DFT results

According to rev-vdW-DF2, the band of the bend of NH bonded to two Si (the highest in wavenumber of 3 such; one mode per cell) at the reacting site after the step N-H* + SiMe2(NMe2)2 → N-SiMe2(NMe2)* + HNMe2 on β-Si3N4(0001) with 6.0 NH2/nm² and 6.0 NH/nm² (1.5 nm² cell) (remark: not checked against measurements; the product may have lower forms) has an infrared intensity (per cell, field normal to the surface) of 89 km/mol. According to r2SCAN+rVV10, the reaction HfI4 → HfI3* + I* on hydroxylated (-111) surface of monoclinic ZrO2, with 4.5 bridging OH groups per nm² (1.33 nm² cell) (remark: this method missed its lab check on barriers) has a transition-state energy (relative to the separated reactants) of -2.83 eV. At the PBEsol + non-self-consistent spin-orbit coupling on rescaled r2SCAN geometries level, an unsupported (100) film with a thickness of 1.71 nm, made of cubic Rh [Fm-3m] (9 atomic layers, 300 K, current along [001]) (remark: not checked against measurements) shows a ballistic conductance per width of 38.7 G₀/nm, a ballistic conductance per cross-sectional area of 1.76 ×10¹⁵ S/m², a ratio to the bulk's ballistic conductance per area of 0.753 and a ratio to the bulk's conductivity (at the same constant relaxation time) of 0.554. According to LAK on r2SCAN geometries, an O atom (bonded to 3 Ga; to 2 Ga and 1 Zn without the defect; 3.54 Å from the defect) at interstitial H (charge +1; as a hydroxyl; nearest metals Ga at 2.3 Å, Ga at 2.4 Å, Ga at 2.5 Å, Ga at 2.5 Å and Ga at 3.1 Å) in amorphous Ga-Zn oxide (Ga:Zn = 5:1) (remark: such values missed their lab check; a learned potential made the glass) has a quadrupole coupling C_Q of ¹⁷O of 4.43 MHz. At the PBE0-D3(BJ)//ωB97X-D3(BJ) level, gaseous SiCpCl (name: chloro(cyclopentadienyl)silicon) (remark: not checked against measurements) shows a vertical ionization energy of 8.82 eV, an adiabatic ionization energy of 7.92 eV, an adiabatic electron affinity (the anion is rearranged) of 0.56 eV and an anion vertical detachment energy (the anion is rearranged) of 1.38 eV. According to r²SCAN, an O atom (bonded to 4 In; 2.73 Å from the defect) at an O vacancy holding two H (charge +2; as one H on metal and a hydroxyl; the missing O was bonded to 1 In and 2 Zn; nearest metals Zn at 1.9 Å, In at 2.2 Å, Zn at 2.4 Å, In at 3.1 Å and Zn at 3.6 Å) in amorphous phase of In-Ga-Zn-O with 2:1:3 cation stoichiometry (remark: not checked against measurements; a learned potential made the glass; without the cell's charged background, about 0.2 eV higher per unit of positive charge; with the core hole its sign may differ) has an initial-state O 1s binding-energy shift (relative to its element's mean in the defect-free film) of 0.52 eV and an initial-state O 1s binding-energy shift (relative to the same atom without the defect) of 0.44 eV. At the ωB97M-V without VV10//ωB97X-D3(BJ) level, gaseous SnF3Cl (name: chlorotrifluorotin) shows a dipole moment of 1.56 D. At the optB88-vdW//rev-vdW-DF2 level, MoCl5 bound to the (001) face of β-Mo2N terminated by both molybdenum and nitrogen (remark: the same calculation in rev-vdW-DF2 missed its lab check on binding energies) shows a harmonic free energy of adsorption at 10 Pa (200 °C) of -5.18 eV, a harmonic free energy of adsorption at 10 Pa (300 °C) of -4.88 eV and a harmonic free energy of adsorption at 10 Pa (400 °C) of -4.57 eV.